First-principles data

formula & system & theory & remark & charge-state transition level (2+/0) under the CBM [eV] & charge-state transition level (2+/0) referenced to the VBM [eV] \\
\hline
+2 charge state of the peroxide created when holes self-trap in an amorphous InGaZnO$_{4}$ model cooled at 3 K/ps & on atoms within a few Å of an O site at the top of the valence band, originally bonded to Ga at 1.84 Å, Ga at 1.90 Å, Zn at 1.97 Å, In at 2.22 Å & HSE & a learned potential made the glass; not checked against measurements, and a related check on crystals missed; one site in one model & 1.74 & 0.92 \\